Task: estimate the r2SCAN+SOC result for TaGe in Fdd2.
Answer: V/N 17.8 Å^3/atom